Within r²SCAN, the (2-1-12) surface plane of AsInO6Si in #163 is found to have a surface energy of 1.5 J/m2.

CsTi9N12 in C2/m was studied in r²SCAN, where its volume equals 13 Å³/atom.